crystal	symmetry	system	functional	result
SnI3Br	Pmn2_1, orthorhombic	-	HSE06+D3(BJ)	calculated smallest direct gap 2.901 eV
MgIn2Se2Te2	C2, monoclinic	-3.6% biaxial strain in the (001) plane	r2SCAN	calculated smallest direct gap 1.396 eV
Sr2OTe	P4/nmm, tetragonal	-	evGW0@r²SCAN	calculated smallest direct gap 3.493 eV; median photon energy of the optical transitions 7.197 eV
Cu2CdGeS3Te	Cm, monoclinic	-	HSE06	calculated smallest direct gap 1.306 eV